Simulation summary

reaction Si3H8* → SiH3SiHSiH3* + H* on Si-terminated IrSi(011) (axes b < a < c) precovered with 4.4 PF3 per nm², A = 1.57 nm² by rev-vdW-DF2 (remark: this method missed its lab check on clean surfaces' barriers; an adsorbate has partly split) → reverse activation barrier from the separately adsorbed products 2.04 eV
Si0.5Ge0.5(100)-(2×1), with one Cl on each dimer atom, etch step (*Ge)(*Si)GeCl2 + Cl(g) → (*Ge)GeCl3 + *Si• (Cl• breaking the Ge-Si back bond, from the Ge side; once the site has reacted with 1 Cl2), at a site where one Ge atom starts bonded to Cl at 2.18, Cl at 2.27, Si at 2.44, Ge at 2.53 Å, 1.22 nm² cell by rev-vdW-DF2//r2SCAN+rVV10 (remark: r2SCAN+rVV10 missed its lab check on barriers; includes the strain of a crowded layer; one random arrangement of the alloy; semilocal DFT tends to lower or remove radicals' barriers; the path was followed in a higher electronic state; the saddle may be that of another motion; without the halogen atom's spin-orbit coupling) → transition-state energy (relative to the separated reactants) -0.19 eV
non-crystalline Si3N4 with surface concentrations [NH2] = 4.3 nm⁻² and [NH] = 4.3 nm⁻², etch step (*N)2(*NH)SiF + HF(g) → (*N)(*NH)SiF2 + *NH (HF breaking the Si-N back bond (to *N)), at the Si atom initially bonded to one F (1.61 Å) and three N (1.70, 1.78, 1.82 Å), 1.78 Å bond cleaved, 1.16 nm² surface cell by HSE06-D3(BJ)//r2SCAN+rVV10 (remark: not checked against measurements; its edge-sharing tetrahedra may be unusually reactive; one patch of a glass that a learned potential made; one site of one small amorphous model; the surface is metastable, as it has a lower form) → reaction energy (from the separated reactants to the product) -1.32 eV
pristine (001) facet of m-HfO2, C atom (bonded to 3 H and Si, and to Hf of the surface) of intact adsorbed SiMe3(NHSiMe3), adsorption density 0.95 nm⁻² by HSE06 ΔSCF on r2SCAN+rVV10 geometries (remark: not checked against measurements; the surface is metastable, as it has a lower form; at best metastable, as a reacted form is lower; a bond of the surface opens) → core-level C 1s binding-energy shift (relative to C bonded to 3 H and Si in gaseous SiMe3(NHSiMe3)) 1.00 eV
a-InGaZnO (In:Ga:Zn = 3:2:1), O atom (of those within 4 Å) whose 1s level changes most at an O vacancy (charge +2) by r2SCAN with half a core hole (remark: such values missed their lab check; a learned potential made the glass; some sites aren't minima in HSE06; some sites include a lasting rearrangement of the glass) → shift of the centroid of the O K-edge absorption (relative to the same atom without the defect, mean over the 3 sites where it's bonded to 3 In) -0.21 eV, shift of the centroid of the O K-edge absorption (relative to the same atom without the defect, mean over the 4 sites where it's bonded to 3 In and 1 Ga) 0.09 eV, shift of the centroid of the O K-edge absorption (relative to the same atom without the defect, mean over the 3 sites where it's bonded to 4 In) -0.01 eV, shift of the centroid of the O K-edge absorption (relative to the same atom without the defect, mean over the 3 sites where it's bonded to 1 In and 2 Ga) -0.31 eV, shift of the centroid of the O K-edge absorption (relative to the same atom without the defect, mean over the 5 sites where it's bonded to 1 In, 1 Ga and 1 Zn) -0.09 eV, shift of the centroid of the O K-edge absorption (relative to the same atom without the defect, mean over the 3 sites where it's bonded to 1 In, 1 Ga and 2 Zn) -0.29 eV
low-density a-InGaZnO4 (ρ = 4.75 g/cm³), hydroxyl's O at interstitial H (charge +1) by r2SCAN with half a core hole (remark: such values missed their lab check; a learned potential made the glass; some sites aren't minima in HSE06; some sites include a lasting rearrangement of the glass) → shift of the centroid of the O K-edge absorption (relative to the same atom without the defect, mean over 33 sites) 1.39 eV, shift of the centroid of the O K-edge absorption (relative to the same atom without the defect, lowest of 33 sites) 1.00 eV, shift of the centroid of the O K-edge absorption (relative to the same atom without the defect, highest of 33 sites) 2.06 eV, scatter (1σ) of the shift of the centroid of the O K-edge absorption (over 33 sites) 0.23 eV, shift of the centroid of the O K-edge absorption (relative to the same atom without the defect, mean over the 4 sites where it's bonded to 1 Ga and 1 Zn) 1.30 eV, shift of the centroid of the O K-edge absorption (relative to the same atom without the defect, mean over the 4 sites where it's bonded to 2 In) 1.53 eV
luzonite Ga0.75Al0.25As (space group P-43m, #215), C_{i} center, atomically ordered alloy, each species in equilibrium with its pure elemental phase by r2SCAN with HSE06 band edges (remark: a lower state may be missing; not checked against measurements) → formation energy with Fermi level in mid gap 4.59 eV, most stable charge with Fermi level in mid gap 0.00 e
amorphous gallium-zinc oxide (2:1 Ga:Zn), Ga atom (bonded to 5 O at 1.87 to 2.14 Å), undefected host, quenched structure no. 5 by HSE06 on r2SCAN geometries (remark: such values missed their lab check; a learned potential made the glass) → quadrupole coupling C_Q of ⁷¹Ga 13.7 MHz
reaction Ru(EtCp)2* → Ru(EtCp)* + (EtCp)* on Ru(0001) precovered with 7.5 CO per nm², A = 1.59 nm² by harmonic transition-state theory on optB88-vdW//rev-vdW-DF2 (remark: the same calculation in rev-vdW-DF2 missed its lab check on clean surfaces' barriers; DFT didn't follow the whole path; may be too fast, as any rise to the separated fragments isn't counted) → log10 of the forward rate constant in s⁻¹ (200 °C) -0.9, log10 of the forward rate constant in s⁻¹ (300 °C) 1.4, log10 of the forward rate constant in s⁻¹ (400 °C) 3.1
amorphous In-Ga oxide (In:Ga = 1:2), Ga atom (bonded to 5 O at 1.84 to 2.20 Å), defect-free, quenched sample 4 by HSE06 on r2SCAN geometries (remark: such values missed their lab check; a learned potential made the glass) → quadrupole coupling C_Q of ⁷¹Ga 18.2 MHz
CHCO* on Ir(100) by RPBE//rev-vdW-DF2 (remark: the same calculation in rev-vdW-DF2 missed its lab check) → formation energy (against CH4(g), H2O(g) and H2(g)) 2.81 eV
(0001)-oriented wurtzite ZnO between short-circuited titanium-terminated TiN(111) electrodes, 8 cation planes thick, rock-salt TiN strained to fit the film, single domain, at the interface that the polarization points away from by r2SCAN+rVV10 (remark: not checked against measurements; an interface reacted; the film reconstructed here) → areal density of contacts from the film's O to the electrode's Ti 33.3 per nm², shortest length of contacts from the film's O to the electrode's Ti 2.06 Å, mean length of contacts from the film's O to the electrode's Ti 2.12 Å, areal density of contacts from the film's Zn to the electrode's Ti 30.1 per nm², shortest length of contacts from the film's Zn to the electrode's Ti 2.60 Å, mean length of contacts from the film's Zn to the electrode's Ti 2.95 Å